Relaxed structures from a DFT study of Cl at the Σ9 (114)[1-10] symmetric tilt grain boundary in bcc W

They can include metastable forms and reference structures, such as a clean host or a free molecule. Learned potentials proposed many of the starting structures, and made any amorphous part.

A periodic cell (ClW136), relaxed in r2SCAN with the first 16 atoms held:
137
Lattice="8.9633 0 0 0 9.507 0 0 0 26.0919" pbc="T T T"
W 3.361 2.418 0.053
W 7.843 2.418 0.053
W 1.12 7.172 0.053
W 5.602 7.172 0.053
W 1.12 4.507 0.353
W 5.602 4.507 0.353
W 3.361 9.26 0.353
W 7.843 9.26 0.353
W 1.12 1.887 1.449
W 5.602 1.887 1.449
W 3.361 6.64 1.449
W 7.843 6.64 1.449
W 1.12 1.801 24.786
W 5.602 1.801 24.786
W 3.361 6.554 24.786
W 7.843 6.554 24.786
W 3.361 4.038 2.108
W 7.842 4.041 2.106
W 1.12 8.793 2.112
W 5.601 8.793 2.111
W 3.359 1.343 2.854
W 7.842 1.343 2.856
W 1.12 6.095 2.851
W 5.6 6.096 2.851
W 1.119 3.474 3.594
W 5.6 3.474 3.592
W 3.359 8.229 3.593
W 7.841 8.228 3.594
W 1.118 0.812 4.352
W 5.601 0.812 4.351
W 3.358 5.565 4.351
W 7.841 5.566 4.353
W 3.357 2.933 5.075
W 7.842 2.935 5.073
W 1.119 7.688 5.08
W 5.599 7.688 5.076
W 3.358 0.295 5.828
W 7.841 0.293 5.826
W 1.118 5.048 5.823
W 5.601 5.047 5.821
W 1.115 2.406 6.579
W 5.602 2.406 6.574
W 3.357 7.158 6.57
W 7.842 7.161 6.572
W 3.354 4.511 7.315
W 7.844 4.515 7.321
W 1.118 9.273 7.319
W 5.6 9.268 7.313
W 7.846 1.885 8.046
W 5.601 6.633 8.048
W 3.358 1.883 8.052
W 1.115 6.635 8.06
W 1.123 4 8.795
W 5.597 4.003 8.787
W 3.358 8.743 8.791
W 7.834 8.747 8.79
W 3.361 6.076 9.538
W 7.84 6.073 9.536
W 1.117 1.341 9.578
W 5.593 1.351 9.55
W 3.361 3.483 10.32
W 7.842 3.479 10.324
W 1.104 8.205 10.306
W 5.61 8.22 10.299
W 3.406 0.796 10.934
W 7.788 0.799 10.98
W 1.124 5.517 11.02
W 5.598 5.521 10.993
W 1.135 2.968 11.733
W 5.594 2.976 11.719
W 3.411 7.593 11.679
W 7.818 7.63 11.701
Cl 2.621 0.015 13.108
W 0.286 0.19 13.112
W 3.441 2.383 13.124
W 7.83 2.444 13.112
W 1.112 7.088 13.089
W 5.615 7.083 13.088
W 6.004 0.22 13.159
W 3.372 4.997 13.418
W 7.867 5.088 13.46
W 1.135 2.909 14.519
W 5.602 2.922 14.526
W 3.415 7.6 14.532
W 7.822 7.62 14.53
W 1.132 5.483 15.184
W 5.601 5.488 15.207
W 3.415 0.768 15.291
W 7.801 0.772 15.252
W 3.368 3.427 15.946
W 7.849 3.43 15.94
W 1.118 8.173 15.927
W 5.614 8.185 15.934
W 1.122 1.291 16.674
W 5.603 1.3 16.694
W 3.369 6.038 16.678
W 7.846 6.035 16.689
W 1.129 3.95 17.442
W 5.605 3.953 17.448
W 3.365 8.693 17.449
W 7.841 8.694 17.453
W 3.365 1.827 18.185
W 7.852 1.831 18.191
W 1.123 6.578 18.159
W 5.605 6.576 18.171
W 3.36 4.462 18.921
W 7.848 4.464 18.917
W 1.124 9.216 18.913
W 5.605 9.212 18.919
W 1.12 2.348 19.665
W 5.607 2.349 19.668
W 3.362 7.1 19.666
W 7.846 7.103 19.667
W 3.362 0.237 20.415
W 7.845 0.235 20.417
W 1.121 4.991 20.41
W 5.605 4.99 20.411
W 3.362 2.868 21.15
W 1.123 7.619 21.143
W 5.603 7.619 21.147
W 7.845 2.869 21.153
W 1.121 0.743 21.882
W 5.604 0.743 21.883
W 3.362 5.498 21.883
W 7.845 5.497 21.882
W 1.121 3.404 22.649
W 3.362 8.158 22.647
W 7.844 8.158 22.648
W 5.603 3.406 22.651
W 3.361 1.266 23.412
W 7.843 1.266 23.41
W 1.122 6.022 23.407
W 5.602 6.022 23.407
W 3.362 3.98 24.082
W 7.845 3.981 24.084
W 1.122 8.73 24.078
W 5.604 8.73 24.08

A periodic cell (ClW135), relaxed in r2SCAN with the first 16 atoms held:
136
Lattice="8.9633 0 0 0 9.507 0 0 0 26.0919" pbc="T T T"
W 3.361 2.418 0.053
W 7.843 2.418 0.053
W 1.12 7.172 0.053
W 5.602 7.172 0.053
W 1.12 4.507 0.353
W 5.602 4.507 0.353
W 3.361 9.26 0.353
W 7.843 9.26 0.353
W 1.12 1.887 1.449
W 5.602 1.887 1.449
W 3.361 6.64 1.449
W 7.843 6.64 1.449
W 1.12 1.801 24.786
W 5.602 1.801 24.786
W 3.361 6.554 24.786
W 7.843 6.554 24.786
W 3.36 4.04 2.12
W 7.841 4.04 2.121
W 1.119 8.796 2.119
W 5.6 8.796 2.118
W 7.84 1.349 2.867
W 3.358 1.351 2.864
W 1.119 6.102 2.859
W 5.601 6.103 2.859
W 1.116 3.481 3.605
W 5.601 3.483 3.603
W 3.359 8.236 3.605
W 7.841 8.238 3.603
W 1.117 0.825 4.362
W 5.599 0.824 4.362
W 3.358 5.577 4.361
W 7.84 5.576 4.365
W 3.357 2.945 5.102
W 7.838 2.946 5.098
W 1.117 7.702 5.092
W 5.599 7.704 5.092
W 3.357 0.312 5.84
W 1.118 5.063 5.833
W 5.597 5.065 5.835
W 7.838 0.311 5.85
W 1.117 2.423 6.59
W 5.59 2.424 6.591
W 3.359 7.183 6.595
W 7.84 7.177 6.587
W 3.354 4.535 7.332
W 7.838 4.527 7.337
W 1.123 9.294 7.335
W 5.596 9.295 7.34
W 3.364 1.896 8.102
W 7.831 1.899 8.092
W 5.602 6.648 8.064
W 1.107 6.654 8.066
W 1.116 4.021 8.806
W 5.592 4.019 8.81
W 3.373 8.764 8.803
W 7.831 8.777 8.819
W 1.142 1.377 9.57
W 5.564 1.363 9.604
W 3.359 6.1 9.57
W 7.831 6.118 9.569
W 7.823 3.511 10.337
W 1.078 8.206 10.292
W 5.597 8.242 10.307
W 3.344 3.519 10.35
W 7.805 0.801 11.009
W 1.104 5.549 11.01
W 5.591 5.556 11.006
Cl 2.554 0.463 11.603
W 1.065 3.039 11.717
W 5.606 2.995 11.719
W 3.355 7.649 11.705
W 7.836 7.712 11.745
W 3.368 2.287 13.037
W 7.839 2.355 13.096
W 1.114 7.068 13.107
W 5.582 7.119 13.082
W 3.366 4.938 13.41
W 5.706 0.252 13.497
W 7.842 4.996 13.469
W 1.045 0.196 13.62
W 1.136 2.847 14.491
W 5.577 2.847 14.478
W 3.367 7.625 14.486
W 7.833 7.592 14.51
W 5.592 5.458 15.148
W 3.373 0.71 15.183
W 7.831 0.713 15.184
W 1.129 5.455 15.165
W 3.362 3.397 15.902
W 7.843 3.405 15.908
W 5.598 8.15 15.92
W 1.12 8.152 15.925
W 1.122 1.274 16.673
W 5.6 1.273 16.668
W 3.36 6.02 16.653
W 7.842 6.018 16.662
W 1.123 3.921 17.415
W 5.598 3.925 17.408
W 3.361 8.679 17.419
W 7.841 8.675 17.427
W 3.362 1.802 18.146
W 7.841 1.803 18.148
W 1.122 6.55 18.146
W 5.6 6.554 18.143
W 3.361 4.441 18.892
W 7.842 4.442 18.893
W 1.119 9.194 18.898
W 5.6 9.196 18.898
W 1.118 2.333 19.652
W 5.602 2.333 19.651
W 3.361 7.082 19.65
W 7.84 7.083 19.651
W 3.36 0.221 20.395
W 7.842 0.222 20.397
W 1.119 4.975 20.394
W 5.602 4.974 20.393
W 3.361 2.855 21.129
W 7.842 2.854 21.131
W 1.119 7.606 21.131
W 5.601 7.606 21.13
W 1.12 0.733 21.871
W 5.602 0.733 21.871
W 3.361 5.487 21.869
W 7.842 5.486 21.869
W 1.12 3.396 22.637
W 5.601 3.397 22.637
W 3.36 8.15 22.638
W 7.842 8.149 22.637
W 3.36 1.262 23.401
W 7.842 1.262 23.401
W 1.12 6.014 23.4
W 5.601 6.015 23.4
W 3.361 3.973 24.071
W 7.843 3.974 24.072
W 1.12 8.726 24.072
W 5.601 8.727 24.072

A periodic cell (ClW135), relaxed in r2SCAN with the first 16 atoms held:
136
Lattice="8.9633 0 0 0 9.507 0 0 0 26.0919" pbc="T T T"
W 3.361 2.418 0.053
W 7.843 2.418 0.053
W 1.12 7.172 0.053
W 5.602 7.172 0.053
W 1.12 4.507 0.353
W 5.602 4.507 0.353
W 3.361 9.26 0.353
W 7.843 9.26 0.353
W 1.12 1.887 1.449
W 5.602 1.887 1.449
W 3.361 6.64 1.449
W 7.843 6.64 1.449
W 1.12 1.801 24.786
W 5.602 1.801 24.786
W 3.361 6.554 24.786
W 7.843 6.554 24.786
W 3.362 4.033 2.12
W 7.844 4.033 2.119
W 1.121 8.786 2.121
W 5.602 8.786 2.12
W 3.361 1.335 2.86
W 7.842 1.334 2.86
W 1.121 6.087 2.86
W 5.602 6.087 2.86
W 1.121 3.463 3.603
W 5.603 3.463 3.604
W 3.362 8.216 3.603
W 7.844 8.215 3.603
W 1.121 0.798 4.361
W 5.604 0.798 4.361
W 3.362 5.552 4.363
W 7.844 5.551 4.362
W 3.362 2.916 5.094
W 7.844 2.916 5.093
W 1.121 7.669 5.093
W 5.603 7.668 5.093
W 3.363 0.275 5.842
W 7.844 0.275 5.84
W 1.121 5.028 5.843
W 5.604 5.027 5.843
W 1.121 2.386 6.586
W 5.605 2.385 6.588
W 3.364 7.134 6.588
W 7.843 7.135 6.588
W 3.364 4.488 7.343
W 7.843 4.489 7.342
W 1.121 9.242 7.337
W 5.603 9.243 7.336
W 3.364 1.849 8.087
W 7.843 1.851 8.085
W 1.124 6.597 8.087
W 5.602 6.601 8.09
W 1.125 3.962 8.822
W 5.6 3.967 8.829
W 3.365 8.72 8.819
W 7.843 8.716 8.81
W 1.124 1.312 9.561
W 5.603 1.311 9.566
W 3.362 6.057 9.583
W 7.844 6.056 9.573
W 3.365 3.429 10.335
W 7.846 3.439 10.33
W 1.122 8.184 10.312
W 5.601 8.183 10.318
W 3.375 0.737 11.045
W 7.834 0.742 11.044
W 1.133 5.483 11.066
W 5.595 5.486 11.083
W 1.14 2.871 11.745
W 3.37 7.648 11.749
W 7.837 7.615 11.726
W 5.579 2.871 11.757
W 1.046 0.216 12.613
W 5.71 0.266 12.735
W 3.37 4.949 12.848
W 7.844 5.011 12.767
W 7.843 2.361 13.137
W 1.123 7.079 13.128
W 3.372 2.287 13.193
W 5.585 7.128 13.153
W 1.07 3.017 14.52
W 5.61 2.975 14.518
W 3.361 7.641 14.537
W 7.842 7.695 14.492
Cl 2.558 0.459 14.63
W 7.809 0.78 15.218
W 1.11 5.526 15.213
W 5.597 5.534 15.217
W 3.351 3.492 15.885
W 7.828 3.485 15.898
W 1.084 8.175 15.945
W 5.603 8.214 15.931
W 5.571 1.331 16.63
W 1.148 1.344 16.663
W 3.364 6.066 16.661
W 7.837 6.085 16.664
W 1.119 3.983 17.431
W 5.596 3.981 17.426
W 3.377 8.725 17.438
W 7.835 8.739 17.418
W 3.368 1.853 18.13
W 7.835 1.854 18.141
W 1.113 6.609 18.166
W 5.608 6.603 18.167
W 3.358 4.489 18.902
W 7.842 4.481 18.896
W 1.126 9.249 18.899
W 5.599 9.25 18.894
W 1.12 2.373 19.647
W 5.595 2.374 19.648
W 3.362 7.132 19.643
W 7.844 7.128 19.651
W 3.36 0.261 20.398
W 7.842 0.26 20.388
W 1.121 5.012 20.403
W 5.601 5.013 20.402
W 3.36 2.886 21.121
W 7.842 2.885 21.126
W 1.12 7.642 21.132
W 5.602 7.644 21.131
W 1.12 0.762 21.87
W 5.603 0.761 21.87
W 3.361 5.514 21.871
W 7.843 5.513 21.867
W 1.119 3.416 22.636
W 5.604 3.417 22.637
W 3.361 8.168 22.636
W 7.843 8.171 22.638
W 3.361 1.279 23.396
W 7.843 1.277 23.393
W 1.121 6.03 23.403
W 5.604 6.03 23.402
W 3.362 3.98 24.07
W 7.843 3.98 24.071
W 1.122 8.735 24.072
W 5.601 8.735 24.073

A periodic cell (W136), relaxed in r2SCAN with the first 16 atoms held:
136
Lattice="8.9633 0 0 0 9.507 0 0 0 26.0919" pbc="T T T"
W 3.361 2.418 0.053
W 7.843 2.418 0.053
W 1.12 7.172 0.053
W 5.602 7.172 0.053
W 1.12 4.507 0.353
W 5.602 4.507 0.353
W 3.361 9.26 0.353
W 7.843 9.26 0.353
W 1.12 1.887 1.449
W 5.602 1.887 1.449
W 3.361 6.64 1.449
W 7.843 6.64 1.449
W 1.12 1.801 24.786
W 5.602 1.801 24.786
W 3.361 6.554 24.786
W 7.843 6.554 24.786
W 3.362 4.034 2.121
W 7.843 4.034 2.121
W 1.121 8.787 2.121
W 5.603 8.787 2.121
W 3.361 1.337 2.862
W 7.842 1.337 2.862
W 1.12 6.09 2.862
W 5.602 6.09 2.862
W 1.121 3.465 3.606
W 5.603 3.465 3.606
W 3.362 8.218 3.606
W 7.843 8.218 3.606
W 1.121 0.8 4.365
W 5.602 0.8 4.365
W 3.361 5.554 4.365
W 7.843 5.554 4.365
W 3.362 2.919 5.096
W 7.843 2.919 5.096
W 1.121 7.672 5.096
W 5.603 7.672 5.096
W 3.362 0.278 5.845
W 7.843 0.278 5.845
W 1.121 5.032 5.845
W 5.603 5.032 5.845
W 1.121 2.386 6.594
W 5.603 2.386 6.594
W 3.362 7.14 6.595
W 7.843 7.14 6.594
W 3.362 4.494 7.344
W 7.843 4.495 7.344
W 1.121 9.248 7.344
W 5.603 9.248 7.344
W 3.362 1.854 8.092
W 7.844 1.854 8.092
W 1.121 6.608 8.092
W 5.603 6.608 8.092
W 1.121 3.972 8.824
W 5.603 3.972 8.823
W 3.362 8.725 8.824
W 7.844 8.725 8.824
W 1.121 1.309 9.583
W 5.603 1.309 9.583
W 3.362 6.062 9.583
W 7.843 6.062 9.583
W 3.363 3.436 10.329
W 7.844 3.436 10.329
W 1.122 8.19 10.329
W 5.604 8.19 10.329
W 3.362 0.737 11.064
W 7.843 0.737 11.064
W 1.121 5.491 11.064
W 5.603 5.491 11.064
W 1.122 2.888 11.742
W 5.603 2.888 11.742
W 3.362 7.642 11.742
W 7.844 7.642 11.742
W 1.12 0.255 12.839
W 5.604 0.255 12.84
W 3.362 5.009 12.838
W 7.843 5.009 12.837
W 3.363 2.338 13.134
W 7.844 2.339 13.134
W 1.122 7.092 13.134
W 5.604 7.092 13.134
W 1.122 2.933 14.496
W 5.603 2.933 14.496
W 3.363 7.687 14.496
W 7.844 7.687 14.496
W 3.361 0.758 15.203
W 7.843 0.758 15.202
W 1.121 5.511 15.203
W 5.602 5.511 15.203
W 3.362 3.462 15.884
W 7.843 3.462 15.884
W 1.121 8.215 15.884
W 5.603 8.216 15.884
W 1.121 1.323 16.644
W 5.603 1.322 16.645
W 3.362 6.076 16.645
W 7.843 6.076 16.645
W 1.121 3.981 17.415
W 5.602 3.981 17.415
W 3.361 8.734 17.415
W 7.843 8.734 17.415
W 3.362 1.853 18.15
W 7.844 1.853 18.15
W 1.121 6.606 18.15
W 5.603 6.606 18.15
W 3.362 4.483 18.888
W 7.843 4.483 18.887
W 1.121 9.237 18.887
W 5.602 9.237 18.887
W 1.121 2.369 19.639
W 5.603 2.369 19.639
W 3.362 7.122 19.639
W 7.843 7.122 19.639
W 3.362 0.255 20.392
W 7.844 0.255 20.392
W 1.121 5.008 20.392
W 5.603 5.008 20.392
W 3.361 2.885 21.128
W 7.843 2.885 21.128
W 1.121 7.638 21.128
W 5.602 7.638 21.128
W 1.121 0.758 21.864
W 5.603 0.758 21.864
W 3.362 5.511 21.864
W 7.844 5.511 21.864
W 1.121 3.415 22.634
W 5.603 3.415 22.635
W 3.362 8.168 22.635
W 7.843 8.168 22.635
W 3.362 1.276 23.397
W 7.843 1.276 23.397
W 1.121 6.029 23.397
W 5.603 6.029 23.397
W 3.362 3.981 24.072
W 7.844 3.981 24.072
W 1.122 8.735 24.072
W 5.603 8.735 24.072

A periodic cell (ClW135), relaxed in r2SCAN with the first 16 atoms held:
136
Lattice="8.9633 0 0 0 9.507 0 0 0 26.0919" pbc="T T T"
W 3.361 2.418 0.053
W 7.843 2.418 0.053
W 1.12 7.172 0.053
W 5.602 7.172 0.053
W 1.12 4.507 0.353
W 5.602 4.507 0.353
W 3.361 9.26 0.353
W 7.843 9.26 0.353
W 1.12 1.887 1.449
W 5.602 1.887 1.449
W 3.361 6.64 1.449
W 7.843 6.64 1.449
W 1.12 1.801 24.786
W 5.602 1.801 24.786
W 3.361 6.554 24.786
W 7.843 6.554 24.786
W 3.361 4.042 2.116
W 7.843 4.043 2.116
W 1.12 8.794 2.118
W 5.602 8.794 2.116
W 3.36 1.346 2.861
W 7.843 1.347 2.864
W 1.12 6.102 2.863
W 5.599 6.101 2.865
W 1.12 3.479 3.605
W 5.602 3.479 3.602
W 3.36 8.232 3.604
W 7.842 8.231 3.603
W 1.12 0.817 4.365
W 5.6 0.816 4.365
W 3.361 5.571 4.366
W 7.843 5.571 4.367
W 3.36 2.942 5.09
W 7.844 2.94 5.088
W 1.121 7.694 5.094
W 5.6 7.692 5.091
W 3.362 0.303 5.843
W 7.844 0.3 5.84
W 1.118 5.055 5.845
W 5.603 5.054 5.846
W 1.12 2.415 6.595
W 5.606 2.416 6.59
W 3.36 7.164 6.596
W 7.843 7.167 6.594
W 3.36 4.521 7.345
W 7.845 4.523 7.345
W 1.12 9.28 7.343
W 5.602 9.277 7.34
W 3.361 1.895 8.066
W 7.847 1.895 8.072
W 1.12 6.643 8.083
W 5.6 6.641 8.079
W 1.122 4.008 8.823
W 5.597 4.007 8.825
W 7.84 8.749 8.808
W 3.36 8.767 8.816
W 1.121 1.346 9.588
W 5.603 1.355 9.566
W 3.361 6.104 9.594
W 7.837 6.083 9.573
W 1.118 8.222 10.345
W 5.609 8.227 10.344
W 3.377 3.497 10.355
W 7.844 3.48 10.358
W 3.438 0.843 10.958
W 7.807 0.778 10.99
W 1.125 5.52 11.035
W 5.592 5.506 11.044
W 1.169 2.982 11.743
W 7.823 7.65 11.727
W 3.374 7.701 11.731
W 5.546 2.929 11.781
W 0.407 0.14 13.117
Cl 2.482 1.253 13.106
W 7.847 2.374 13.098
W 1.175 7.071 13.111
W 5.568 7.079 13.104
W 3.357 4.947 13.168
W 5.638 0.28 13.467
W 7.842 5.078 13.465
W 5.535 2.846 14.443
W 1.178 2.902 14.503
W 3.366 7.637 14.51
W 7.832 7.616 14.503
W 7.8 0.75 15.214
W 3.433 0.773 15.242
W 1.119 5.465 15.169
W 5.59 5.464 15.157
W 3.372 3.437 15.888
W 7.844 3.418 15.892
W 1.121 8.185 15.898
W 5.602 8.159 15.916
W 1.12 1.288 16.659
W 5.6 1.292 16.671
W 3.358 6.043 16.651
W 7.836 6.027 16.655
W 1.119 3.945 17.414
W 5.596 3.938 17.404
W 3.36 8.697 17.427
W 7.842 8.683 17.431
W 1.123 6.572 18.141
W 5.597 6.569 18.148
W 3.36 1.824 18.163
W 7.847 1.827 18.154
W 3.359 4.454 18.89
W 7.844 4.458 18.888
W 1.119 9.212 18.894
W 5.602 9.211 18.896
W 1.117 2.345 19.646
W 3.36 7.093 19.648
W 7.842 7.097 19.646
W 5.606 2.347 19.651
W 3.361 0.232 20.396
W 7.843 0.233 20.397
W 1.117 4.985 20.391
W 5.603 4.984 20.389
W 3.361 2.866 21.133
W 7.842 2.863 21.133
W 1.119 7.615 21.13
W 5.602 7.616 21.133
W 1.12 0.741 21.868
W 5.601 0.74 21.869
W 3.363 5.495 21.868
W 7.842 5.493 21.867
W 1.12 3.402 22.637
W 5.603 3.402 22.639
W 3.36 8.157 22.637
W 7.842 8.155 22.635
W 3.36 1.266 23.4
W 7.842 1.266 23.401
W 1.121 6.021 23.397
W 5.601 6.021 23.397
W 3.361 3.977 24.074
W 7.845 3.977 24.073
W 1.121 8.729 24.072
W 5.602 8.729 24.073

A periodic cell (ClW136), relaxed in r2SCAN with the first 16 atoms held:
137
Lattice="8.9633 0 0 0 9.507 0 0 0 26.0919" pbc="T T T"
W 3.361 2.418 0.053
W 7.843 2.418 0.053
W 1.12 7.172 0.053
W 5.602 7.172 0.053
W 1.12 4.507 0.353
W 5.602 4.507 0.353
W 3.361 9.26 0.353
W 7.843 9.26 0.353
W 1.12 1.887 1.449
W 5.602 1.887 1.449
W 3.361 6.64 1.449
W 7.843 6.64 1.449
W 1.12 1.801 24.786
W 5.602 1.801 24.786
W 3.361 6.554 24.786
W 7.843 6.554 24.786
W 3.353 4.04 2.105
W 7.836 4.04 2.104
W 1.113 8.794 2.104
W 5.594 8.793 2.103
W 3.351 1.343 2.848
W 7.835 1.341 2.847
W 1.11 6.096 2.85
W 5.593 6.095 2.849
W 1.107 3.476 3.587
W 5.588 3.474 3.584
W 3.347 8.229 3.585
W 7.83 8.228 3.584
W 1.104 0.811 4.346
W 5.585 0.81 4.343
W 3.345 5.567 4.344
W 7.824 5.565 4.344
W 3.342 2.934 5.067
W 7.825 2.933 5.063
W 1.1 7.689 5.067
W 5.582 7.687 5.065
W 3.338 0.293 5.816
W 7.821 0.291 5.811
W 1.099 5.049 5.816
W 5.579 5.047 5.813
W 1.099 2.406 6.563
W 5.577 2.403 6.555
W 3.334 7.163 6.561
W 7.816 7.16 6.556
W 3.33 4.517 7.3
W 7.815 4.511 7.297
W 1.093 9.267 7.315
W 5.574 9.26 7.304
W 3.326 1.877 8.043
W 7.824 1.861 8.019
W 1.083 6.643 8.037
W 5.564 6.641 8.029
W 1.097 4.004 8.781
W 5.559 3.985 8.759
W 3.327 8.761 8.792
W 7.814 8.751 8.79
W 5.575 1.31 9.511
W 3.283 6.11 9.528
W 7.82 6.124 9.502
W 1.095 1.33 9.551
W 7.854 3.406 10.209
W 3.33 3.465 10.306
W 1.09 8.23 10.334
W 5.569 8.24 10.325
W 5.435 5.596 10.89
W 7.832 0.744 11.016
W 3.307 0.763 11.005
W 1.091 5.534 10.989
W 5.487 2.705 11.678
W 1.144 2.94 11.726
W 3.338 7.695 11.724
W 7.823 7.679 11.728
Cl 6.995 4.441 12.077
W 3.342 2.346 13.122
W 7.872 2.352 13.128
W 1.136 7.116 13.108
W 5.592 7.098 13.121
W 1.119 0.261 13.443
W 5.624 0.222 13.501
W 3.393 5.004 13.475
W 8.061 5.074 13.932
W 1.162 2.877 14.541
W 5.612 2.881 14.545
W 3.397 7.645 14.509
W 7.88 7.675 14.542
W 3.394 0.73 15.202
W 7.874 0.749 15.181
W 5.628 5.502 15.24
W 1.238 5.518 15.271
W 5.642 8.188 15.95
W 3.402 3.421 15.952
W 7.886 3.415 16.004
W 1.161 8.194 15.951
W 1.154 1.295 16.694
W 5.635 1.296 16.688
W 3.417 6.057 16.709
W 7.888 6.069 16.755
W 3.398 8.707 17.447
W 1.167 3.945 17.476
W 5.635 3.949 17.467
W 7.874 8.705 17.462
W 3.392 1.824 18.178
W 7.872 1.817 18.184
W 1.16 6.585 18.192
W 5.634 6.583 18.189
W 3.395 4.462 18.935
W 7.872 4.465 18.939
W 1.149 9.218 18.925
W 5.63 9.219 18.925
W 1.146 2.348 19.684
W 5.627 2.348 19.682
W 3.389 7.107 19.683
W 7.869 7.112 19.693
W 3.384 0.238 20.42
W 7.866 0.241 20.425
W 1.144 4.994 20.426
W 5.626 4.994 20.425
W 3.381 2.869 21.155
W 7.862 2.868 21.159
W 1.142 7.625 21.158
W 5.622 7.625 21.157
W 1.139 0.746 21.889
W 5.619 0.746 21.889
W 3.378 5.5 21.891
W 7.86 5.5 21.893
W 1.133 3.407 22.658
W 5.615 3.407 22.658
W 3.375 8.162 22.658
W 7.856 8.162 22.661
W 3.37 1.269 23.413
W 7.851 1.269 23.415
W 1.13 6.023 23.414
W 5.61 6.023 23.414
W 3.37 3.979 24.086
W 7.851 3.979 24.085
W 1.129 8.734 24.088
W 5.61 8.733 24.086

A periodic cell (ClW136), relaxed in r2SCAN with the first 16 atoms held:
137
Lattice="8.9633 0 0 0 9.507 0 0 0 26.0919" pbc="T T T"
W 3.361 2.418 0.053
W 7.843 2.418 0.053
W 1.12 7.172 0.053
W 5.602 7.172 0.053
W 1.12 4.507 0.353
W 5.602 4.507 0.353
W 3.361 9.26 0.353
W 7.843 9.26 0.353
W 1.12 1.887 1.449
W 5.602 1.887 1.449
W 3.361 6.64 1.449
W 7.843 6.64 1.449
W 1.12 1.801 24.786
W 5.602 1.801 24.786
W 3.361 6.554 24.786
W 7.843 6.554 24.786
W 3.357 4.031 2.11
W 7.841 4.03 2.11
W 1.118 8.786 2.111
W 5.6 8.787 2.109
W 1.116 6.083 2.845
W 5.598 6.083 2.845
W 3.357 1.33 2.852
W 7.84 1.329 2.852
W 1.115 3.458 3.59
W 5.596 3.459 3.586
W 3.357 8.213 3.589
W 7.839 8.213 3.593
W 1.116 0.795 4.346
W 5.599 0.792 4.344
W 3.355 5.545 4.347
W 7.839 5.545 4.346
W 3.359 2.91 5.073
W 7.838 2.904 5.08
W 1.115 7.665 5.074
W 5.598 7.663 5.069
W 3.356 0.27 5.821
W 7.839 0.267 5.824
W 1.115 5.02 5.813
W 5.598 5.019 5.811
W 1.115 2.378 6.563
W 5.603 2.383 6.554
W 3.353 7.13 6.56
W 7.839 7.137 6.568
W 3.356 4.476 7.315
W 7.84 4.472 7.302
W 1.109 9.239 7.307
W 5.596 9.232 7.296
W 3.354 1.852 8.041
W 1.127 6.584 8.04
W 5.584 6.565 8.017
W 7.834 1.833 8.085
W 1.119 3.959 8.794
W 5.601 3.961 8.799
W 3.345 8.722 8.774
W 7.828 8.695 8.811
W 1.141 1.327 9.494
W 5.568 1.309 9.493
W 3.354 6.03 9.546
W 7.839 5.985 9.482
W 5.557 8.077 10.193
W 3.385 3.44 10.326
W 7.855 3.423 10.337
W 1.163 8.12 10.254
W 3.457 0.755 11.02
W 1.174 5.473 11.028
W 5.59 5.501 11.045
W 6.847 0.326 11.59
Cl 0.229 0.488 11.592
W 7.881 7.312 11.647
W 1.186 2.935 11.717
W 5.595 2.911 11.739
W 3.358 7.67 11.716
W 3.374 2.391 13.132
W 7.827 2.412 13.109
W 1.157 7.131 13.117
W 5.624 7.291 13.061
W 7.84 5.037 13.542
W 3.391 5.059 13.455
W 1.263 0.281 13.744
W 5.46 0.401 13.729
W 1.128 2.95 14.531
W 5.607 2.983 14.538
W 3.389 7.675 14.527
W 7.851 7.729 14.469
W 5.615 5.573 15.15
W 7.848 0.811 15.226
W 1.122 5.546 15.187
W 3.346 0.809 15.29
W 7.85 3.491 15.948
W 3.362 3.497 15.954
W 1.125 8.213 15.966
W 5.613 8.229 15.972
W 1.12 1.35 16.721
W 5.611 1.358 16.731
W 3.371 6.095 16.687
W 7.847 6.104 16.674
W 5.61 4.001 17.447
W 7.847 8.745 17.448
W 1.121 3.991 17.453
W 3.363 8.735 17.472
W 3.366 1.87 18.194
W 7.845 1.869 18.181
W 1.123 6.611 18.172
W 5.609 6.616 18.166
W 3.366 4.503 18.921
W 7.844 4.504 18.918
W 1.12 9.25 18.93
W 5.609 9.253 18.934
W 1.122 2.388 19.683
W 5.605 2.389 19.686
W 3.364 7.133 19.678
W 7.845 7.135 19.676
W 3.363 0.267 20.423
W 7.845 0.267 20.419
W 1.123 5.022 20.418
W 5.604 5.022 20.418
W 3.363 2.896 21.155
W 7.846 2.896 21.152
W 1.122 7.646 21.152
W 5.605 7.646 21.15
W 1.122 0.765 21.89
W 5.603 0.767 21.89
W 3.363 5.519 21.886
W 7.845 5.519 21.886
W 1.123 3.423 22.658
W 5.604 3.425 22.659
W 3.363 8.175 22.657
W 7.845 8.176 22.656
W 3.363 1.282 23.411
W 7.843 1.282 23.411
W 1.121 6.035 23.411
W 5.604 6.035 23.41
W 3.362 3.987 24.087
W 7.844 3.987 24.085
W 1.122 8.739 24.085
W 5.603 8.74 24.085
